At the rev-vdW-DF2//r2SCAN+rVV10 level, the reaction O-H* + RuCp2 → O-Ru(C5H5)* + CpH (RuCp2 = bis(cyclopentadienyl)ruthenium) at a full inhibitor layer of acetic acid (bound by AcOH + OH* → C2H3O2* + H2O; 0.7 per nm²) on methylated amorphous SiO2 with 2.8 Si-CH3/nm² and 1.4 OH/nm² (model of SiOCH) (cell footprint 1.45 nm²) (remark: not checked against measurements; one patch of a glass that a learned potential made; the slab may have a lower form) shows an apparent activation energy relative to the separated reactants of 1.96 eV, a barrier height measured from the adsorbed state of 2.46 eV, a ΔE_TS, inhibited minus uninhibited surface, each at its best site of 0.59 eV, a ΔE_r for forming the adsorbed products from the non-interacting reactants of 1.12 eV and an energy of the separated products relative to the separated reactants of 2.58 eV. According to r2SCAN+rVV10, the reaction MoO2Cl2 → MoOCl2* + O* at a full inhibitor layer of ethanol (bound by EtOH → C2H5O* + ½ H2; 5.7 per nm²), less one molecule per cell, on bare Ru(0001) slab (cell footprint 1.57 nm²) (remark: not checked against measurements; the inhibitors move aside, over an unknown barrier; the top may be a constrained point on the way into the layer) has an apparent activation energy relative to the separated reactants of -0.69 eV and a ΔE_TS, inhibited minus uninhibited surface, each at its best site of 2.37 eV. According to r2SCAN+rVV10, the reaction N-H* + MoO2Cl2 → N-MoO2Cl* + HCl at a full inhibitor layer of acetylacetone (enol) (bound by Hacac + NH2* → C5H7O2* + NH3; 3.4 per nm²) on amorphous Si3N4 with 4.3 NH2 and 4.3 NH per nm² (1.16 nm² cell) (remark: not checked against measurements; from a constrained structure, not a true saddle; its edge-sharing tetrahedra may be unusually reactive; one patch of a glass that a learned potential made; the slab has a lower form) has an apparent activation energy relative to the separated reactants of 2.84 eV and a barrier height measured from the adsorbed state of 3.85 eV.